Computed values

Q: What does HSE06, as a correction to r2SCAN+rVV10 give for the (10-10) facet of TcLi2F6 [P-31m]?
A: The ionisation energy by HSE06 is 7.87 eV and the electron affinity by HSE06 at the most stable face is 3.38 eV.

Task: estimate the r2SCAN meta-GGA result for VSc7B16 [P6/mmm].
Answer: formation energy -0.90 eV per atom

Q: What does r2SCAN+rVV10 give for Ba3Pt2Bi3 [Cmcm]?
A: The density is 9.54 g/cm³, the energy above competing phases is 36 meV/atom, the cohesive energy is 4.22 eV/atom and the states at Fermi level is 0.37 per eV per atom.

Task: estimate the r2SCAN meta-GGA result for Zr4HfN5 [R-3m].
Answer: density 8.49 g/cm³, energy above competing phases 18 meV/atom, cohesive energy 7.25 eV/atom and states at Fermi level 0.37 per eV per atom

Q: What does r2SCAN+U give for CrCu16Ca15O32 [C2/m]?
A: The shear modulus is 55 GPa and the Young's modulus is 144 GPa.

Task: estimate the r2SCAN meta-GGA result for Pt2La3Ca [Pmc2_1].
Answer: net magnetic moment 0.00 μB per atom

Q: What does r2SCAN meta-GGA give for CdZr2N [P6_3/mmc]?
A: The volume is 17.6 Å³ per atom.

Q: What does r2SCAN+rVV10 give for cristobalite-type BAsO4 [I-4]?
A: The electrons' distance to the next band at their edge is 2.98 eV, the holes' least distance to the next band, among the states near their edge is 0.00 eV, the hole mass in the lightest direction is 2.52 mₑ, the hole mass in the heaviest direction is 3.39 mₑ, the distance from the holes' edge to the other spin's is 0.00 eV and the holes' distance to the next band at their edge is 0.30 eV.

Task: estimate the r2SCAN meta-GGA result for the (101) surface of Ni4Ta2O9 [Pbcn].
Answer: surface energy 1.40 J/m²

Q: What does r2SCAN+rVV10 give for ZnAl2O4 spinel [Fd-3m]?
A: The density-of-states mass of the electrons is 0.37 mₑ, the density-of-states mass of the holes is 7.79 mₑ, the electrons' least distance to the next band, among the states near their edge is 3.32 eV, the electron mass in the lightest direction is 0.38 mₑ, the electron mass in the heaviest direction is 0.38 mₑ and the distance from the electrons' edge to the other spin's is 0.00 eV.

Q: What does HSE06 hybrid DFT give for Sn2SrO3 [Pcca]?
A: The calculated least direct gap is 3.25 eV and the calculated band gap with spin-orbit coupling is 3.00 eV.

Task: estimate the r2SCAN meta-GGA result for Co4MgTb [F-43m].
Answer: mean energy of a set of vacancies 1.50 eV

Task: estimate the r2SCAN meta-GGA result for the (0001) surface of Hf3ZrC2 [R-3m].
Answer: work function 4.58 eV

Task: estimate the an optimally tuned hybrid (PBE-based, with a spin-orbit correction) result for wurtzite gallium(III) nitride.
Answer: calculated excess of the least direct gap over the band gap, by the optimally tuned hybrid 0.00 eV

Task: estimate the HSE06 hybrid DFT result for Ba3SrO4 [Pm-3m].
Answer: calculated band gap 3.47 eV

Q: What does r2SCAN meta-GGA give for NbGe [Cmcm]?
A: The shear modulus is 53 GPa and the Young's modulus is 144 GPa.